| Crystal | Method | d_min (film–substrate) [angstrom] | Dipole potential step across the interface [eV] |
|---|---|---|---|
| Ta2O5(100) with a Nb3Te(110) overlayer | r2SCAN+rVV10 | 2.12 | -0.907 |
| BaSnF6(11-20) with a SrSn(111) overlayer | r2SCAN+rVV10 | 2.43 | -0.114 |
| Fm-3m TiN(100) on Fm-3m CaO(100) | r2SCAN+rVV10 | 2.12 | 1.32 |
| SrHfO3(010) with an AuSn(10-10) overlayer | r2SCAN+rVV10 | 2.18 | 1.28 |
| GaPO4(0001) with a Fe2O3(0001) overlayer | r2SCAN+rVV10 | 1.82 | -3.91 |
| Y2Ti2O7(100) with a tetragonal MoO2(001) overlayer | r2SCAN+rVV10 | 2.01 | -0.302 |
| CaMg2Sb2(0001) with a Sc5Si3(0001) overlayer | r2SCAN+rVV10 | 2.71 | -0.329 |
| InSe(0001) [P-6m2] with a Ta(111) overlayer | r2SCAN+rVV10 | 2.55 | -1.31 |